RBBF (RbBe₂(BO₃)F₂) (R3̄c), electrons as charge carriers
functional: r2SCAN with spin–orbit coupling
maximum power factor per unit relaxation time (PF/τ) at 300 K: 3.1 ×10¹⁰ W/(m K² s)
maximum power factor per unit relaxation time (PF/τ) at 600 K: 9.5 ×10¹⁰ W/(m K² s)
maximum power factor per unit relaxation time (PF/τ) at 900 K: 17 ×10¹⁰ W/(m K² s)

InTaP₂O₈ (C2/m), electrons as charge carriers
functional: r2SCAN with spin–orbit coupling
maximum power factor per unit relaxation time (PF/τ) at 300 K: 11 ×10¹⁰ W/(m K² s)
maximum power factor per unit relaxation time (PF/τ) at 600 K: 20 ×10¹⁰ W/(m K² s)
maximum power factor per unit relaxation time (PF/τ) at 900 K: 23 ×10¹⁰ W/(m K² s)

In₂Sr₂O₅ (C2/m), electrons as charge carriers
functional: r2SCAN with spin–orbit coupling
maximum power factor per unit relaxation time (PF/τ) at 300 K: 2.2 ×10¹⁰ W/(m K² s)
maximum power factor per unit relaxation time (PF/τ) at 600 K: 6.1 ×10¹⁰ W/(m K² s)
maximum power factor per unit relaxation time (PF/τ) at 900 K: 11 ×10¹⁰ W/(m K² s)

pseudowollastonite-type strontium metasilicate, electrons as charge carriers
functional: r2SCAN with spin–orbit coupling
maximum power factor per unit relaxation time (PF/τ) at 300 K: 2.9 ×10¹⁰ W/(m K² s)
maximum power factor per unit relaxation time (PF/τ) at 600 K: 7.9 ×10¹⁰ W/(m K² s)
maximum power factor per unit relaxation time (PF/τ) at 900 K: 14 ×10¹⁰ W/(m K² s)

iridium(III) selenide (Ir₂Se₃) (R3̄c), hole carriers
functional: HSE06 with spin–orbit coupling
maximum power factor per unit relaxation time (PF/τ) at 300 K: 13 ×10¹⁰ W/(m K² s)
maximum power factor per unit relaxation time (PF/τ) at 600 K: 34 ×10¹⁰ W/(m K² s)
maximum power factor per unit relaxation time (PF/τ) at 900 K: 53 ×10¹⁰ W/(m K² s)

γ-Ta₂Ba₄O₉ (P6₃/m), hole carriers
functional: HSE06 with spin–orbit coupling
remark: The holes are so heavy that they may hop rather than move in bands, which the calculation assumes
maximum power factor per unit relaxation time (PF/τ) at 300 K: 10 ×10¹⁰ W/(m K² s)
maximum power factor per unit relaxation time (PF/τ) at 600 K: 11 ×10¹⁰ W/(m K² s)
maximum power factor per unit relaxation time (PF/τ) at 900 K: 12 ×10¹⁰ W/(m K² s)

Rh₅Sc₂GeB₂ (P4/mbm), electrons as charge carriers
functional: r2SCAN with spin–orbit coupling
remark: The undoped crystal's own electrons and holes change the coefficient by 10 μV/K or more up to 10²¹ per cm³ at 300 K, up to 10²¹ at 600 K and up to 10²¹ at 900 K, and the second set's often at heavier doping and lower temperature too. Those values hang on the overlap, and on giving electrons and holes the same relaxation time. r2SCAN can close a real gap. HSE06 gives these bands no gap
maximum power factor per unit relaxation time (PF/τ) at 300 K: 2.9 ×10¹⁰ W/(m K² s)
maximum power factor per unit relaxation time (PF/τ) at 600 K: 9.9 ×10¹⁰ W/(m K² s)
maximum power factor per unit relaxation time (PF/τ) at 900 K: 20 ×10¹⁰ W/(m K² s)

potassium tetraamidozincate (K₂Zn(NH₂)₄) (P1̄), electrons as charge carriers
functional: HSE06 with spin–orbit coupling
maximum power factor per unit relaxation time (PF/τ) at 300 K: 2.8 ×10¹⁰ W/(m K² s)
maximum power factor per unit relaxation time (PF/τ) at 600 K: 7.7 ×10¹⁰ W/(m K² s)
maximum power factor per unit relaxation time (PF/τ) at 900 K: 14 ×10¹⁰ W/(m K² s)

SrNaAs (P6̄2m), hole carriers
functional: HSE06 with spin–orbit coupling
largest ratio of power factor to scattering time at 300 K with a thermopower of at least 100 μV/K in magnitude: 3.6 ×10¹⁰ W/(m K² s)

In2SeS (P3m1), electrons
functional: HSE06 with spin–orbit coupling
largest ratio of power factor to scattering time at 300 K with a thermopower of at least 100 μV/K in magnitude: 1.8 ×10¹⁰ W/(m K² s)
largest ratio of power factor to scattering time at 600 K with a thermopower of at least 100 μV/K in magnitude: 20 ×10¹⁰ W/(m K² s)

Ag₅LaF₈ (I4̄m2), hole carriers
functional: r2SCAN with spin–orbit coupling
remark: The undoped crystal's own electrons and holes change the coefficient by 10 μV/K or more up to 10¹⁹ per cm³ at 900 K, and the second set's often at heavier doping and lower temperature too. Those values hang on the gap, and on giving electrons and holes the same relaxation time. r2SCAN usually makes a gap too narrow. HSE06 gives these bands a gap of 2.62 eV; The holes are so heavy that they may hop rather than move in bands, which the calculation assumes
maximum power factor per unit relaxation time (PF/τ) at 300 K: 9.0 ×10¹⁰ W/(m K² s)
maximum power factor per unit relaxation time (PF/τ) at 600 K: 8.1 ×10¹⁰ W/(m K² s)
maximum power factor per unit relaxation time (PF/τ) at 900 K: 7.5 ×10¹⁰ W/(m K² s)

MgCaGe₂O₆ (C2/c), electrons as charge carriers
functional: r2SCAN with spin–orbit coupling
maximum power factor per unit relaxation time (PF/τ) at 300 K: 2.6 ×10¹⁰ W/(m K² s)
maximum power factor per unit relaxation time (PF/τ) at 600 K: 7.3 ×10¹⁰ W/(m K² s)
maximum power factor per unit relaxation time (PF/τ) at 900 K: 13 ×10¹⁰ W/(m K² s)